monoclinic Ga2O3, substitutional Be impurity at the Ga site paired with a substitutional Li impurity at the Ga site, ground-state structure at each charge state q by HSE06 hybrid DFT (remark: the supercell may bias an open shell's anisotropy; not checked against measurements) => slope of the defect formation energy versus biaxial strain in the (001) plane (tensile positive) for charge state 0 -165 meV/%, slope of defect formation energy vs. axial tensile strain, uniaxial stress in the [100] direction, q = 0 -142 meV/%
rutile GeO2 (P42/mnm), Au on Ge's site, in its lowest form at each charge by HSE06 hybrid DFT (remark: the supercell may bias an open shell's anisotropy; not checked against measurements) => slope of the defect formation energy versus biaxial strain in the (001) plane (tensile positive) for charge state 0 -202 meV/%, slope of defect formation energy vs. axial tensile strain, uniaxial stress in the [100] direction, q = 0 -55 meV/%
m-ZrO2, substitutional Cl impurity at the O site paired with a substitutional Mg impurity at the Zr site, ground-state structure at each charge state q by HSE06 hybrid DFT (remark: the supercell may bias an open shell's anisotropy; unreliable, as a carrier is only weakly bound; not checked against measurements) => strain derivative of the defect formation energy, dE_f/dε, for biaxial tension in the (001) plane, q = -2, E_F at the VBM -216 meV/%, strain coefficient of the formation energy for uniaxial stress along [100], tension positive, charge state q = -2, E_F = VBM -117 meV/%
α-Al2O3 (No. 167), substitutional C impurity at the O site paired with a substitutional Hf impurity at the Al site, ground-state structure at each charge state q by DD-r2SCAN (remark: the supercell may bias an open shell's anisotropy; not checked against measurements) => slope of the defect formation energy versus biaxial strain in the (001) plane (tensile positive) for charge state 0 -446 meV/%, dE_f/dε for uniaxial stress ∥ [100] (ε > 0 in tension, q = 0, min. over orientations) -158 meV/%, strain derivative of the defect formation energy for uniaxial stress along [100] (tensile strain positive), charge state 0, maximum over defect orientations -157 meV/%